Calculated properties

r²SCAN gives La₃Ir₄Ga₂ (C2/m) a nearest neighbours (Ir–Ga) of 2.53 Å and a nearest neighbours (La–Ir) of 2.91 Å.

r²SCAN+rVV10 gives KBiCl6 (P1) a nearest neighbours (Cl–Cl) of 2.15 Å, a nearest neighbours (Bi–Cl) of 2.53 Å and a nearest neighbours (K–Cl) of 3.10 Å.

r²SCAN+rVV10 gives LiBiBr₄ (C2/m) a nearest neighbours (Li–Br) of 2.76 Å and a nearest neighbours (Bi–Br) of 2.82 Å.

r²SCAN+rVV10 gives La3MgAlTe7 (P63) a nearest neighbours (Al–Te) of 2.59 Å, a nearest neighbours (Mg–Te) of 2.94 Å and a nearest neighbours (La–Te) of 3.22 Å.

r²SCAN+U predicts that PbCdMnF₆ (P-31c) has a nearest neighbours (Mn–F) of 2.12 Å, a nearest neighbours (Cd–F) of 2.23 Å and a nearest neighbours (Pb–F) of 2.47 Å.

r²SCAN predicts that Ca₄CrN₄ (Pnma) has a nearest neighbours (Cr–N) of 1.68 Å and a nearest neighbours (Ca–N) of 2.27 Å.

r²SCAN+rVV10 predicts that Li2Pb3Cl8 (C2/m) has a nearest neighbours (Li–Cl) of 2.37 Å and a nearest neighbours (Pb–Cl) of 2.84 Å.

r²SCAN+rVV10 gives PtBr₂Cl₂ (Cmmm) a nearest neighbours (Pt–Cl) of 2.33 Å and a nearest neighbours (Pt–Br) of 2.49 Å.

r²SCAN gives Ag₂BiScS₄ (P2/m) a nearest neighbours (Sc–S) of 2.63 Å, a nearest neighbours (Ag–S) of 2.70 Å and a nearest neighbours (Bi–S) of 2.79 Å.

r²SCAN predicts that Am(OH)₂Cl (P2₁/m) has a nearest neighbours (O–H) of 0.97 Å, a nearest neighbours (Am–O) of 2.41 Å and a nearest neighbours (H–Cl) of 2.54 Å.

r²SCAN predicts that SrZrO3 (P4mm) has a nearest neighbours (Zr–O) of 2.02 Å and a nearest neighbours (Sr–O) of 2.72 Å.

r²SCAN predicts that Mg₅Rh₆Ge (Immm) has a nearest neighbours (Rh–Ge) of 2.56 Å and a nearest neighbours (Mg–Rh) of 2.63 Å.